With DFT (PBE), we obtain for a two-dimensional crystal of MoSTe a theoretical minimum direct energy gap of 1.400 eV.
Calculations on monoclinic Fe4Cr (space group C2/m) (+1.2% strain applied along the [001] axis) with MEAM (force field) yield a strain energy of 1.444 meV per atom and a uniaxial stress (+ tensile, − compressive) of 3.222 GPa.